DFT results

At the DFT (r2SCAN) level, YSi2 (P6/mmm) shows a density of states within about 0.4 eV of the Fermi energy of 0.511 states/eV per atom.